With DFT (r2SCAN), we obtain for Na3Mn2CrSe6 (space group C2/m) a Mn 3d PDOS at E$_F$ (states/eV/Mn atom) of 0.44, a Cr 3d PDOS at E$_F$ (states/eV/Cr atom) of 0.14 and a Se 4p PDOS at E$_F$ (states/eV/Se atom) of 0.43. With DFT (r2SCAN), we obtain for ReTc$_2$Se$_4$ (space group P1, triclinic) a Re 5d PDOS at E$_F$ (states/eV/Re atom) of 0.24, a Tc 4d PDOS at E$_F$ (states/eV/Tc atom) of 0.41 and a Se 4p PDOS at E$_F$ (states/eV/Se atom) of 0.063. Calculations on Sc$_2$Pd$_3$Zn (space group P$\bar{3}$m1, trigonal) with DFT (r2SCAN) yield a Sc 3d PDOS at E$_F$ (states/eV/Sc atom) of 0.56, a Pd 4d PDOS at E$_F$ (states/eV/Pd atom) of 0.16 and a Zn 3d PDOS at E$_F$ (states/eV/Zn atom) of 0.005. Calculations on Fe2TiGe (space group P4/mmm) with DFT (r2SCAN) yield a Fe 3d PDOS at E$_F$ (states/eV/Fe atom) of 0.43, a Ti 3d PDOS at E$_F$ (states/eV/Ti atom) of 0.63, a Ge 4s PDOS at E$_F$ (states/eV/Ge atom) of 0.013 and a Ge 4p PDOS at E$_F$ (states/eV/Ge atom) of 0.20.